Computed values

## RbLiMg₃O₄ (rubidium lithium magnesium oxide) [Cm]
HSE06 results
mean distance from the Rb site to its 2 nearest neighbours: 2.882 Å